First-principles data

Calculations on a (100)-oriented surface of Ba$_{12}$Mg$_{2}$ZrAs$_{8}$Se$_{4}$ (space group P2, #3) with the study of adsorption in HSE06+D4 (starting from r2SCAN+rVV10's structures) yield an adsorption energy of S by HSE06+D4 of -1.30 eV. Calculations on a (010)-oriented surface of Lu$_{2}$S$_{3}$ (space group Fddd, #70) with the study of adsorption in HSE06+D4 (starting from r2SCAN's structures) yield an adsorption energy of S by HSE06+D4 of -0.07 eV. With the study of adsorption in HSE06+D4 (starting from r2SCAN+rVV10's structures), we obtain for a (100)-oriented surface of Ba$_{12}$Mg$_{2}$ZrAs$_{8}$Te$_{4}$ (space group P2, #3) an adsorption energy of S by HSE06+D4 of -1.45 eV. With the study of adsorption in HSE06+D4 (starting from r2SCAN's structures), we obtain for the (111) surface of L12 Cu3Au (space group Pm-3m) an adsorption energy of S by HSE06+D4 of -1.33 eV. Calculations on a (0001)-oriented surface of PtIn (space group P6/mmm, #191) with the study of adsorption in HSE06+D4 (starting from r2SCAN's structures) (remark: on one of two sides that nearly tie) yield an adsorption energy of S by HSE06+D4 of -0.88 eV and an adsorption energy of H less that of S by HSE06+D4 of 0.18 eV. Calculations on the (110) surface of TlIn7P8 (space group F-43m) with the study of adsorption in HSE06+D4 (starting from r2SCAN+rVV10's structures) yield an adsorption energy of S by HSE06+D4 of -0.35 eV. Calculations on a (001)-oriented surface of ordered Ba$_{0.25}$Sr$_{0.75}$Te$_{0.5}$Se$_{0.5}$ (space group P4/nmm, #129) with the study of adsorption in HSE06+D4 (starting from r2SCAN+rVV10's structures) yield an adsorption energy of S by HSE06+D4 of 0.44 eV. Calculations on a (0001)-oriented surface of Ba$_{3}$GaN$_{3}$ (space group P6$_{3}$/m, #176) with the study of adsorption in HSE06+D4 (starting from r2SCAN+rVV10's structures) yield an adsorption energy of S by HSE06+D4 of -1.47 eV.